- β-gallium(III) oxide, iron dopant on a gallium site (Fe_{Ga}), charge +1, spin 2, on the Ga site with 6 O at a mean 2.00 Å, about C1 symmetry, nucleus: Ga with 6 O at 1.92 to 2.15 Å, 3.11 Å from the atom with the most spin: r2SCAN on HSE06 geometries (remark: the ground state is unsure; the isotropic part lacks core polarization; in a test radical the isotropic part was over 25% off the all-electron value) ⁶⁹Ga isotropic hyperfine coupling 5.21 MHz, Ga-69 dipolar hyperfine constant A_dip (A∥ = A_iso + 2A_dip) 0.82 MHz
- InGaZnO4 in P2/m, vacancy of In next to interstitial H, Ga and Zn ordered in rows, charge -1, spin 1/2, on the In site with 6 O at a mean 2.19 Å, about Cs symmetry, nucleus: Ga with 5 O at 1.87 to 2.17 Å, 4.8 Å from the atom with the most spin, mean of 2 alike: PBEsol on HSE06 geometries (remark: the isotropic part lacks core polarization) ⁶⁹Ga isotropic hyperfine coupling -10.3 MHz, Ga-69 dipolar hyperfine constant A_dip (A∥ = A_iso + 2A_dip) 0.43 MHz
- wurtzite GaN in P63mc, vacancy of N, charge 0, spin 1/2, about Cs symmetry, nucleus: Ga with 3 N at 1.95 to 2.00 Å, 3.16 Å from the atom with the most spin, mean of 2 alike: PBEsol on HSE06 geometries (remark: the isotropic part lacks core polarization) ⁶⁹Ga isotropic hyperfine coupling 681 MHz, Ga-69 dipolar hyperfine constant A_dip (A∥ = A_iso + 2A_dip) 26.5 MHz
- cubic gallium(III) arsenide, pair made of an arsenic vacancy and an interstitial hydrogen atom (V_{As}–Hᵢ), charge -1, spin 1/2, about C1 symmetry, nucleus: Ga with 3 As at 2.49 to 2.67 Å, 1 Ga at 2.73 Å and 1 H at 2.77 Å, 3.62 Å from the atom with the most spin: PBEsol on HSE06 geometries (remark: this charge is never the stable one; rough, as it's sensitive to the k-mesh; the isotropic part lacks core polarization) ⁶⁹Ga isotropic hyperfine coupling 419 MHz, Ga-69 dipolar hyperfine constant A_dip (A∥ = A_iso + 2A_dip) 4.35 MHz
- zinc-blende gallium(III) phosphide in F4̄3m, gallium–phosphorus divacancy (V_{Ga}–V_{P}), charge -1, spin 1/2, about Cs symmetry, nucleus: Ga with 4 P at 2.36 to 2.39 Å, 6.78 Å from the atom with the most spin: HSE06 (remark: this charge is never the stable one; the isotropic part lacks core polarization) ⁶⁹Ga isotropic hyperfine coupling 19.4 MHz, Ga-69 dipolar hyperfine constant A_dip (A∥ = A_iso + 2A_dip) 1.76 MHz